Computed values

Cs2SnF4 (Fmm2)
functional: HSE06
calculated least direct gap: 4.56 eV
calculated band gap with spin-orbit coupling: 4.44 eV

Ba6Zn2MnHfMo2O18 (Immm)
functional: r²SCAN+U
density: 6.91 g/cm³
energy above competing phases: 29 meV/atom

CsLuZn2Te4 (P-3m1)
functional: r²SCAN+rVV10
formation energy: -1.01 eV per atom

CuHgBeAlTe4 (I-4)
functional: r²SCAN+rVV10
bulk modulus: 55 GPa

Mg2ZnBeSe4 (I-4), (103) face
functional: r2SCAN
surface energy: 0.59 J/m²

AlSiCN (Pmn21), carriers: holes
functional: HSE06
hole mass in HSE06, in the lightest direction: 0.28 mₑ
assured density-of-states mass of the holes in HSE06: 0.81 mₑ
complexity factor of the holes in HSE06: 1.5
assured complexity factor of the holes in HSE06: 1.5
least vertical distance from the holes' band to the next, near its edge, in HSE06: 0.10 eV

NaLiSn2N2 (Pmn21), (011) face
functional: r²SCAN+rVV10
remark: may be polar
surface energy: 0.83 J/m²

CuNi40IrTe32 (Pm), (001) face
functional: r2SCAN
surface energy: 0.16 J/m²

Mg6GeSe8 (Fm-3m)
functional: r2SCAN
volume: 21.6 Å³ per atom

TlAlTeO6 (P321), (01-11) face
functional: r2SCAN
remark: may be polar
surface energy: 1.15 J/m²

CoAl6Ge2 (P-62m)
functional: r2SCAN
energy of the cheapest swap of two unlike atoms: 0.75 eV

TiFe5Al2 (P4/mmm)
functional: r2SCAN
magnetic moment: 1.23 μB per atom

Li4HgCdSn2S8 (P1)
functional: r²SCAN+rVV10
formation energy: -0.93 eV per atom

MnFeGe (Pnma)
functional: r2SCAN
formation energy: -0.16 eV per atom

Ba3SiTe5 (P4/ncc)
functional: SCAN
calculated least direct gap: 1.09 eV

beta-MgSO4
functional: HSE06
calculated least direct gap: 7.85 eV
density: 2.89 g/cm³
energy above competing phases: -63 meV/atom
measured: MgSO4 (orthorhombic, Cmcm): density 2.96 g/cm³

Sc5Zr5N4 (P-3m1), neutral vacancy on the N sublattice, N-rich
functional: PBEsol
formation energy: 4.18 eV

CaIrSi (P4/nmm)
functional: r2SCAN
calculated band gap: 0.00 eV

Co2B (I4/mcm)
functional: r2SCAN
formation energy: -0.18 eV per atom

TiB4 (R-3m)
functional: r2SCAN
formation energy: -0.26 eV per atom

TaWCoPb (I4/mmm), (001) surface
functional: r2SCAN
work function: 4.42 eV

KTaSe2 (P63/mmc)
functional: r²SCAN+rVV10
remark: with spin-orbit coupling
energy above competing phases: 55 meV/atom

LaMg2Ni9 (R-3m), (01-15) face
functional: r2SCAN
surface energy: 1.78 J/m²

Hf8N (P-3m1), (10-10) face
functional: r2SCAN
work function: 3.63 eV

HgCdTe2 (R3m)
functional: r²SCAN+rVV10
volume: 34.7 Å³ per atom

BiInO3 (Pna21)
functional: HSE06
calculated least direct gap: 4.31 eV
calculated band gap with spin-orbit coupling: 3.75 eV

AlHfTaN4 (P4122), (001) surface
functional: r2SCAN
ionization energy: 4.84 eV

K5In4Br9 (I4/mmm)
functional: HSE06 with spin-orbit coupling
excess of the least direct gap over the band gap by HSE06 with spin-orbit coupling: 0.00 eV
narrowing of HSE06's band gap by spin-orbit coupling: 0.04 eV

Si3N4 (C2/m)
functional: PBEsol
shear modulus: 94 GPa
Young's modulus: 238 GPa
measured: Si3N4 (phase not stated): shear modulus 121 GPa (ceramic, 298 K, extrapolated to zero porosity); Si3N4 (β, P63/m): Young's modulus 310 GPa (ceramic, isotropic polycrystal)

BaPdTe2 (Cmcm)
functional: r2SCAN
shear modulus: 14 GPa
Young's modulus: 36 GPa

OsIr2 (P4/mmm), (113) face
functional: r²SCAN+rVV10
work function: 5.50 eV

TlO(OH) (R3m)
functional: r²SCAN+rVV10
bulk modulus: 84 GPa